Ge7Si5 [P3m1] was studied in LDA (remark: doubtful: it includes the strain energy of another functional's geometry), where its E_f equals 0.04 eV per atom. Within LDA, CdTa2O6 [P42/mnm] (remark: doubtful: it includes the strain energy of another functional's geometry) is found to have an E_f of -2.82 eV per atom. Within PBE, Al3IrCoNi [P4mm] is found to have an E_f of -0.71 eV per atom. Cd2CaSb2 [P-3m1] was studied in PET-OMat-S (machine-learned potential), where its E_f equals -0.45 eV per atom. Within PET-OMAD-S (machine-learned potential), Ru2Se3Te [P3m1] (remark: doubtful: it includes the strain energy of another functional's geometry) is found to have an E_f of -0.10 eV per atom. An isolated sheet of InSb was studied in SevenNet-l3i5 (machine-learned potential), where its E_f equals 0.03 eV per atom. Within WC, LiNbSe3 [R3c] (remark: doubtful: it includes the strain energy of another functional's geometry) is found to have an E_f of -0.75 eV per atom. Within LDA, PtAgSnSb [Pmn21] (remark: doubtful: it includes the strain energy of another functional's geometry) is found to have an E_f of -0.08 eV per atom. Within revPBE, ScB5N6 [Amm2] (remark: doubtful: it includes the strain energy of another functional's geometry) is found to have an E_f of -0.82 eV per atom. Ge3Si [P-4m2] was studied in r2SCAN (remark: doubtful: it includes the strain energy of another functional's geometry), where its E_f equals 0.01 eV per atom. Within r2SCAN, In4O4TeSe [Cmmm] is found to have an E_f of -1.11 eV per atom. Within optB88-vdW, Ta2LiO5 [Pnma] (remark: doubtful: it includes the strain energy of another functional's geometry) is found to have an E_f of -2.91 eV per atom. NbSiC2 [P3m1] was studied in rev-vdW-DF2 (remark: doubtful: it includes the strain energy of another functional's geometry), where its E_f equals 0.01 eV per atom. Within PBEsol, Ti4ZrHfN6 [P3m1] is found to have an E_f of -1.92 eV per atom. TiSiC2 [P6_3mc] was studied in TPSS (remark: doubtful: it includes the strain energy of another functional's geometry), where its E_f equals -0.20 eV per atom. SnSSe [C2/m] was studied in PET-MAD-S 1.6+D3(BJ) (machine-learned potential), where its E_f equals -0.52 eV per atom. ordered MgSn0.5Ge0.5O3 [R3] was studied in PBE, where its E_f equals -2.08 eV per atom. Within PBEsol, MoSiC2 [P3m1] is found to have an E_f of 0.20 eV per atom. Experimentally, HFeO2 (α, goethite, Pnma) has a formation enthalpy of -133.6 kcal/mol. Within PBE, HFeO2 [P-1] is found to have an E_f of -1.11 eV per atom. Within PBEsol, Sr2ZrTiO6 [I4/m] is found to have an E_f of -3.31 eV per atom. ordered TiSe1.25Te0.75 [Pm] was studied in optB88-vdW (remark: doubtful: it includes the strain energy of another functional's geometry), where its E_f equals -0.87 eV per atom. Co3K2Cs2O5 [P-1] was studied in PBE+U, where its E_f equals -1.34 eV per atom. Within PBEsol, Zn2CdMg3Te6 [P3m1] is found to have an E_f of -0.59 eV per atom. Within WC, SnGe2N4 [R3m] is found to have an E_f of -0.11 eV per atom. In2NSb [R3m] was studied in PBE+D4 (remark: doubtful: it includes the strain energy of another functional's geometry), where its E_f equals 0.16 eV per atom. Within rev-vdW-DF2, Pb3SnSe2Te2 [Pm] is found to have an E_f of -0.44 eV per atom. Within PET-MAD-S 1.6 (machine-learned potential), Ta2Si4C3Ge3 [P3m1] (remark: doubtful: it includes the strain energy of another functional's geometry) is found to have an E_f of 0.32 eV per atom. Within PBEsol, Al8C3Ge3 [C2/m] is found to have an E_f of 0.18 eV per atom. Within LDA, SnCu3Ni3Li [Amm2] (remark: doubtful: it includes the strain energy of another functional's geometry) is found to have an E_f of -0.06 eV per atom. Within LDA, ordered Cd0.4Hg0.6S0.6Se0.4 [R3m] (remark: doubtful: it includes the strain energy of another functional's geometry) is found to have an E_f of -0.36 eV per atom. Hf3SrBa2O9 [P4/mmm] was studied in PBE (remark: doubtful), where its E_f equals -3.31 eV per atom. PbSnSSe [Pm] was studied in rev-vdW-DF2, where its E_f equals -0.56 eV per atom.